Calculated properties

ThAl3 (P63/mmc), (20-21) surface / r²SCAN / γ_surf 1.28 J/m^2
Al2GaNi5 (I4/mmm) / r²SCAN / G 48 GPa / elastic modulus 133 GPa
HgCdTeSe (I212121), (001) surface / r²SCAN+rVV10 (remark: may be polar) / γ_surf 0.92 J/m^2
Ag(C4H6N2S)(NO3) (P-1) / r²SCAN+rVV10 / compression modulus 20 GPa
Nb16Bi15LuO64 (P1) / HSE / calculated SOC-corrected band gap 3.70 eV
Lu2CaO4 (Pnma), Na interstitial defect / the study of a defect (r²SCAN, against HSE06's band edges) / defect formation energy E_f (E_F at midgap, most favorable chemical potentials) 2.16 eV / interstitial incorporation energy of sodium from its elemental phase, with the Fermi level at the centre of the band gap 2.16 eV
ScHf2Sn (Cmcm) / r²SCAN / density ρ 9.91 g/cm^3 / signed distance to the hull of all other phases (positive above) 135 meV/atom / cohesive energy 5.31 eV/atom / density of states at the Fermi level 0.66 per eV per atom
WSn3Ag8Te4S8 (Cm), (11-1) slab / r²SCAN+rVV10 / γ_surf 0.41 J/m^2
InGeTe3 (P-31m) / r²SCAN / compression modulus 18 GPa
akermanite MgCa2Si2O7 / HSE / calculated minimum direct band gap 6.78 eV
InNi2Ti2 (P42/mnm), (110) slab, spin polarization neglected / r²SCAN / γ_surf 1.95 J/m^2
Zn2Na2Si2O7 (Ama2) / the study of doping limits (r²SCAN, against HSE06's band edges) / n-type doping limit below the CBM 0.58 eV / p-type doping limit above the VBM 1.71 eV